First-principles data

| compound | space group | method | remark | magnetic moment [μB/atom] |
|---|---|---|---|---|
| ScHf4N4 | I4/m | GGA-PBEsol | - | 0.0 |
| monoclinic SrZn7O8 | Cm | HSE06 | - | 0.0 |
| monoclinic BaPt5Si12 | C2/m | r²SCAN | - | 0.0 |
| Sc5Tl4 | P63/mcm | r²SCAN | the magnetic order is undecided | 0.1 |
| orthorhombic Zr4SiAs | Pmc21 | r²SCAN | - | 0.0 |
| cubic Cs2Sr2(CO3)3 | I213 | r²SCAN+rVV10 | - | 0.0 |
| PdPt15Si24 | P3m1 | r²SCAN | - | 0.0 |
| triclinic LuGa24Al7N32 | P1 | r²SCANh | - | 0.0 |
| orthorhombic MgHg2S3 | Imm2 | PBE0 | - | 0.0 |
| tetragonal ZrWO4 | I41/amd | r²SCAN+U | - | 0.3 |
| monoclinic In2AlAsSe3 | Cm | HSE06+D3 | - | 0.0 |
| TaPd9Ga2 | P4/mmm | r²SCAN | - | 0.0 |
| monoclinic Cu4CdSi2S7 | Cc | r²SCAN | - | 0.0 |
| YMn2B6 | Immm | r²SCAN | - | 0.0 |
| cubic Ti2WPd | Fm-3m | r²SCAN | - | 0.0 |
| Ca3LaCr2Ti2O12 | P1 | r²SCAN+U | - | 0.0 |